| formula | symmetry | theory | result |
|---|---|---|---|
| V4OF11 | P1 | r2SCAN+U shifted to the HSE06 gap | n (λ = 589 nm, E at 25° to a) 1.71; principal refractive index at 589 nm (26° from b) 1.74; refractive index at 7° from [001] at a wavelength of 589 nm 2.07 |
| ZrNi6Si4 | P-6m2, no. 187 | DFT-r2SCAN | real part of the relative permittivity at 633 nm 4.6; absorptive part ε2 of the complex permittivity for 633 nm light 19 |
| SrAs2S4 | Cc, no. 9 | DFT-HSE06 | calculated smallest valence-to-conduction band separation at the same k-point 2.60 eV; calculated Eg^SOC 2.46 eV |
| NpMo2O6 | P42/mnm, no. 136 | r2SCAN+U | minimum Mo–O interatomic distance 2.05 angstrom; minimum Np–O interatomic distance 2.17 angstrom |
| Pd8Se2S | C2/m | DFT-r2SCAN | ωp 2.96 eV; rms electron group velocity at EF 3.18 ×10⁵ m/s; λ × ρ0 19.6 ×10⁻¹⁶ Ω m²; smallest intraband plasma frequency 2.00 eV; maximum plasma frequency 3.60 eV; ρλ product along the best axis 13.3 ×10⁻¹⁶ Ω m² |
| MoPt | Pmma, no. 51 | DFT-r2SCAN | interband ε2 at 3 eV 28; interband ε2 at 5 eV 12 |
| Li2AuNpO6 | C2/m | DFT-r2SCAN | calculated lowest direct energy gap with spin–orbit effects 0.61 eV |
| Ag2PbNpCl8 | P-1, no. 2 | r2SCAN+rVV10 | calculated band gap 1.06 eV |
| TaNb6Ru | I4/mmm, no. 139 | DFT-r2SCAN | R(450 nm) 60 %; R(550 nm) 64 %; R(633 nm) 64 %; R(650 nm) 64 % |
| RbU(SO4)2 | P63/mmc, no. 194 | r2SCAN+U | mean Bader charge on rubidium atoms 0.92 e; mean Bader charge on uranium atoms 2.36 e; mean Bader charge on sulfur atoms 4.07 e; mean Bader charge on oxygen atoms -1.43 e |
| PbPuO5 | C2/c, no. 15 | DFT-r2SCAN | m*_DOS (electrons) 8.4 m₀; Nc at 300 K 6.1e+20 cm⁻³; energy of the next same-spin conduction band above the lowest conduction band 0.00 eV; E_CBM(opposite spin) − E_CBM 0.24 eV; mh 2.7 m₀; density of states effective mass of holes 3.4 m₀ |
| Li2ZrCl6 | P-31c | r2SCAN+rVV10 shifted to the HSE06 gap | index of refraction at 589 nm for light polarized perpendicular to the c-axis 1.90; refractive index along the c axis at 589 nm 1.87 |